First-principles data

r²SCAN+rVV10 with HSE06 band edges run on film of vanadium(110) on bixbyite-structured scandium oxide (110) finished: n-type barrier height = 1.40 eV
r²SCAN+rVV10 with HSE06 band edges run on cubic FeNi₃(110)/cubic silver oxide (110) interface (remark: this method failed a lab check: a barrier's change between two metals on one substrate) finished: n-type barrier height = 0.03 eV, p-type barrier height = 1.00 eV
r²SCAN+rVV10 with HSE06 band edges run on hexagonal yttrium disilicide (101̄0)/cubic nickel oxide (100) interface (remark: this method failed a lab check: a barrier's change between two metals on one substrate) finished: n-type barrier height = 1.86 eV, p-type barrier height = 2.77 eV
r²SCAN+rVV10 with HSE06 band edges run on cubic praseodymium dihydride (110)/tetragonal gold(I) iodide (001) interface (remark: this method failed a lab check: a barrier's change between two metals on one substrate; 4f levels left out) finished: n-type barrier height = 2.08 eV, p-type barrier height = 0.02 eV